Calculated properties

PET-OMat-S (machine-learned potential) predicts that hexagonal Ba2SrCl6 [P-62m] has a bulk modulus of 34 GPa.
DFT (PBEsol) gives tetragonal ScZrZn2 [P4/mmm] a bulk modulus of 99 GPa.
DFT (PBEsol) gives orthorhombic Ir6Zn3Al2Ga [Cmmm] a bulk modulus of 243 GPa.
PET-OMat-S (machine-learned potential) predicts that monoclinic CaCr2O6 [C2/m] has a bulk modulus of 45 GPa.
r2SCAN meta-GGA gives monoclinic Zr6C3O2 [C2/m] a bulk modulus of 192 GPa.
PET-MAD-S 1.6+D3(BJ) (machine-learned potential) predicts that monoclinic InAl4P2Sb3 [Cm] has a bulk modulus of 60 GPa.
HSE06+D3(BJ) gives orthorhombic Ca4H2F2BrCl3 [Fmm2] a bulk modulus of 50 GPa.
SevenNet-0 (machine-learned potential) predicts that MgAuBiTe3 [P21/m] has a bulk modulus of 26 GPa.